Computed values

Formula & Symmetry & Method & Remark & Harmonic average of the effective mass of holes over crystal directions [m0] \\
\hline
CuHg₂AlS₄ & I-4 & HSEsol & - & 0.387 \\
In₂ZrI₆ & R-3 & r²SCAN+rVV10 & doubtful & 0.694 \\
GaAl4N5 & Immm & r²SCAN & - & 0.670 \\
CaB₂C₂ & I4/mcm & HLE17 & - & 0.555 \\